Simulation summary

| Compound | Case | Functional | Remark | Result |
|---|---|---|---|---|
| S at the Σ5 (210)[001] symmetric tilt grain boundary in fcc Ir | substituting on the most compressed Ir site, one solute atom per 0.83 nm² | r2SCAN meta-GGA | this method missed its lab check | E_seg vs. substitutional solute in bulk Ir (E_seg < 0: segregation favored) -0.27 eV |
| gaseous Fe(allyl)⁻ | quintet, anion of: (allyl)iron | ωB97M-V//ωB97X-D3(BJ) | the triplet is spin-contaminated, so the true gap may differ much | ΔE_elec(triplet − quintet) 0.30 eV |
| parallel bilayer of SnSe2 on ZrSe2 in AbC CaB stacking | site order bottom to top, uppercase = anion, coherently strained layers | HSE06-D3(BJ) on r²SCAN+rVV10 geometries | not checked against measurements; sensitive to the layer spacing, which this method didn't relax | E − E(AbC AbC) 138.76 meV per unit cell |
| gas-phase reaction TaF4(OH) → TaF3(OH) + F | - | PBE0-D3(BJ) | - | BDE at 298 K 567.6 kJ/mol; molar reaction entropy Δ_rS_m at 298 K and 1 bar 146 J/(mol K) |
| gas-phase dissociation AsHMe → AsMe + H | - | PBE0-D3(BJ)//ωB97X-D3(BJ) | not checked against measurements | BDE at 0 K 2.82 eV |
| 4H-SiC | Ga on the C site, 4H structure, h site of the C sublattice, defect charge -1, 1 × 10^20 defects per cm³, scattering by free carriers omitted | PBEsol (partly with r²SCAN force constants) + T-matrix and Boltzmann transport | the same calculation in r2SCAN missed its lab check on dopants that give free carriers; the defect's scattering is probably a little low | average phonon-defect scattering rate at 2 THz 0.78 ns⁻¹; average phonon-defect scattering rate at 3 THz 7.3 ns⁻¹; average phonon-defect scattering rate at 4 THz 110 ns⁻¹; average phonon-defect scattering rate at 6 THz 97 ns⁻¹; average phonon-defect scattering rate at 8 THz 130 ns⁻¹; average phonon-defect scattering rate at 12 THz 120 ns⁻¹ |
| columnar-ordered In-substituted wurtzite AlN (In on 16.7% of cation sites, filled columns parallel to the c axis) | unstressed, Al40In8N48 simulation cell, polarization switching of 48 f.u. along the lowest unconstrained path identified | DFT-LDA | not checked against measurements | energy barrier for polarization reversal 99.8 meV per formula unit |
| α-AlF3(01-12) with a single AlF3 ad-unit | reaction AlI* + 2 F* → AlF2I(g) at the added Al atom (originally bonded to 5 F), 1.92 nm² surface cell | rev-vdW-DF2//r²SCAN+rVV10 | not checked against measurements | energy to desorb the etch product 2.70 eV |